{"compound": "Li5NBr2", "space_group": "Immm", "method": "DFT (PBEsol)", "computed smallest direct gap [eV]": 2.377}
{"compound": "SrPbTi2O6", "space_group": "Pmm2", "method": "DD-RSH-CAM", "computed smallest direct gap [eV]": 4.318}
{"compound": "GeSi7", "space_group": "Cm", "system": "-2.4% biaxial strain in the (001) plane", "method": "HLE17", "computed smallest direct gap [eV]": 1.671}
{"compound": "K2CdSiS3Te", "space_group": "Cm", "system": "in the Ag2CdSiS3Te lattice", "method": "HSE06 hybrid DFT", "computed smallest direct gap [eV]": 2.434}
{"compound": "Sr2MgS3", "space_group": "P-3m1", "method": "r2SCAN0+SOC", "computed smallest direct gap [eV]": 5.176}
{"compound": "Zn7S2Se3Te2", "space_group": "R3m", "method": "HSE12s", "computed smallest direct gap [eV]": 1.355, "hole mass (harmonic mean over directions) [m_e]": 0.324}
{"compound": "Cs3Ag2Cl2Br3", "space_group": "I4/mmm", "method": "HSE06 hybrid DFT", "computed smallest direct gap [eV]": 3.910}
{"compound": "ScBiO4", "space_group": "Cmmm", "method": "mBJ", "computed smallest direct gap [eV]": 1.654}
{"compound": "SrCaBi2O6", "space_group": "R3", "system": "(10-10) biaxial strain, ε_∥ = -2.25%, ε_⊥ = 0", "method": "r2SCAN+D3(BJ)-ATM", "computed smallest direct gap [eV]": 2.835}
{"compound": "GaAlBAs3", "space_group": "P3m1", "system": "pressure: 2.5 GPa", "method": "TM", "computed smallest direct gap [eV]": 0.490}
{"compound": "SrHOI", "space_group": "P63mc", "system": "(0001) biaxial strain, ε_∥ = -3%, ε_⊥ = 0", "method": "HSE06 hybrid DFT", "computed smallest direct gap [eV]": 4.623}
{"compound": "AuAlSnS4", "space_group": "I-4", "system": "on the lattice of AgAlSnS4", "method": "HISS", "computed smallest direct gap [eV]": 2.745}